DFT results

Hf2TiZrSe7Te, sheet | GGA-PBE (remark: doubtful: it includes the strain energy of another functional's geometry) | mixing energy relative to isostructural Hf$_3$ZrSe$_7$Te and Ti$_3$ZrSe$_7$Te sheets 8.390 meV/atom